In2Te5 (I4/m, tetragonal) by PBEsol → electron band mass 0.30 m0